Simulation summary

[r2SCAN+rVV10] bare TiN(100) slab, reaction Hf(MeCp)2Me(OMe) → Hf(MeCp)2Me* + OMe* (Hf(MeCp)2Me(OMe) = methoxo(methyl)bis(methylcyclopentadienyl)hafnium), surface cell area 1.16 nm²: dTS(Hf–O) of the bond cleaved in the reaction = 3.51 Å, lower bound on the imaginary frequency of the transition state = 128 cm^-1
[r2SCAN+rVV10] adsorbate-free amorphous HfO2, reaction Hf(NEtMe)4 → Hf(NEtMe)3* + NEtMe* (Hf(NEtMe)4 = tetrakis(ethylmethylamido)hafnium), surface cell area 1.19 nm² (remark: crowded by its periodic images; one patch of a glass that a learned potential made): Hf–O separation at the saddle point for the bond that forms = 2.03 Å, N–Hf separation at the saddle point for the bond that forms = 2.20 Å, dTS(Hf–N) of the bond cleaved in the reaction = 2.92 Å, lower bound on the imaginary frequency of the transition state = 63 cm^-1, ΔE_ZPE of the transition state with respect to the isolated reactants = 0.11 eV